First-principles data

DD-r2SCAN gives the P_Si–C_O complex in α-quartz SiO2 (total magnetic moment 1 μB for q = +2 and 2 μB for q = +1, metastable configuration at q = +1) (remark: one charge is never the lowest (negative U); it has rearranged away from the named sites; the pair isn't bound at some charges; one vibration describes it poorly; other motions may carry the capture; such barriers missed their lab check, and real ones can be far lower) a Marcus capture barrier (hole capture at charge +1) of 0.43 eV.
DD-PBE0 on HSE06 geometries predicts that the Zr_Hf–Nb_Hf complex in monoclinic HfO2 [#14] (charge 0, spin 1/2, about C1 symmetry, nucleus: O with 1 Nb at 2.00 Å and 2 Hf at 2.07 to 2.13 Å, 2.0 Å from the atom with the most spin) has an isotropic ¹⁷O hyperfine coupling a of 3.91 MHz, an axial ¹⁷O hyperfine coupling b (A∥ = a + 2b) of -3.76 MHz and a net spin on the atom (in its Voronoi cell) of 0.028 electrons.